DFT results

D03 triiron aluminide by PBE → density of states within about 0.2 eV of the Fermi level 0.892 states/eV per atom, mean Fermi velocity 2.514 10⁵ m/s, spin polarisation near the Fermi level -49.57 %, shear modulus (Hill average) 63.46 GPa, Young's modulus (Hill average) 169.5 GPa, elastic constant C11 194.7 GPa [measured: Young's modulus = 141 GPa (D03, 298 K), C11 = 170.99 GPa (DO3)]
CuAlPBr, ultrathin sheet, -0.5% in-plane biaxial strain by LDA (remark: doubtful) → density of states within about 0.2 eV of the Fermi level 0.583 states/eV per atom
RuCuAl2 in P4/mmm, #123, (100) plane strained biaxially by -1% by PBEsol → density of states within about 0.2 eV of the Fermi level 0.300 states/eV per atom, mean Fermi velocity 6.553 10⁵ m/s, energy relative to the unstrained cell 1.998 meV/atom, mean in-plane stress, positive in tension -2.518 GPa
ZnSiN2 (zinc silicon nitride) in P-6m2, #187 by vdW-DF-cx → density of states within about 0.2 eV of the Fermi level 0.271 states/eV per atom, mean Fermi velocity 5.077 10⁵ m/s